Computed values

MgCdSe2 (R3m, No. 160) was studied in HSE06, where its cell volume per atom equals 27.7 Å³ per atom. Al2BAs3 (P3m1) (+3% biaxial strain in the (0001) plane) was studied in MACE-MPA-0 (machine-learned potential), where its cell volume per atom equals 21.3 Å³ per atom. Within PBEsol, SrCaBr2 (R-3m, No. 166) is found to have a cell volume per atom of 37.9 Å³ per atom. MoSeTe (P63mc, No. 186) was studied in rVV10, where its cell volume per atom equals 23.5 Å³ per atom.